DFT results

fluorinated monoclinic HfO2(001), with 7.6 bridging F per nm², surface Hf atom (bonded to 4 O and 2 F, and to N of the adsorbate; 1.1 Å below the adsorbate-free surface's top heavy atom) beside intact adsorbed N2, coverage 0.95 per nm²
functional: PBEsol ΔSCF on r2SCAN+rVV10 geometries
remark: its lab check passed, but had no case like this; one of several forms of this termination; the surface is metastable, as it has a lower form; its calibration, in a metal, may not carry over; less sure for a transition metal in a compound
EB(Hf 4f7/2) (adsorbate-free surface E_vac = 0, calibrated to one experimental line): 22.37 eV